With DFT-PBE, we obtain for P_S (next to 3 Hf) in HfS2Se2Ti in P3m1, trigonal (1 out of 8) (remark: doubtful: it includes the strain energy of another functional's geometry) a substitutional energy of 2.29 eV.
Calculations on As2Pd2Sr in I4/mmm, tetragonal with DFT-PBEsol yield a DOS near EF (about ±0.2 eV) of 0.380 states/eV per atom.
With DFT-PBEsol, we obtain for GdN2Y (110) in P4/mmm, tetragonal (film thickness 4.9 Å) a mean NN distance of 2.247 Å, a separation of the film's two opposite outermost atomic planes of 2.398 Å and a minimum interatomic distance of 2.227 Å.
In the lab, Zn2P2O7 (α, C2/c) shows a density of 4.13 g/cm³ (single crystal, X-ray density, X-ray diffraction). Calculations on β-Zn2P2O7 in C2/m with DFT-PBE yield an a-axis lattice constant of 6.675 Å, a unit-cell parameter b of 8.390 Å, a unit-cell edge length c of 4.568 Å, a crystal density of 4.100 g/cm³, a mean NN distance of 1.633 Å and a ∠(a, c) of the conventional cell of 105.2 °.